At the a tunnelling model on r2SCAN (VASP, relaxed) level, wide sample 9 of an amorphous Ti₀.₅₀(Si,Ge)0.50 contact on Si₀.₅Ge₀.₅ with P-for-Ge substitution at site 5 (plane 1, 4 Ti and 2 Ge in the first coordination shell) shows a log10 of the specific contact resistivity in Ω·cm² of -8.89.